Calculated properties

HSE06 run on Cr₂O₆ScV (R3), neutral H interstitial defect, 40-atom host supercell (remark: doubtful) finished: calculated widest gap near the Fermi level = 1.784 eV
r2SCAN run on Li2FeBr4 (Cmmm), Cr substituting for Fe, 1 in 4 finished: net spin moment of the cell = 16 μB, largest spin moment on one atom = 3.719 μB
HSE06 run on MgPb3S2Se2 (R3m) finished: calculated smallest direct gap = 0.907 eV
HSE06 run on orthorhombic IrO₃Sr finished: density of states within about 0.4 eV of the Fermi level = 0.370 states/eV per atom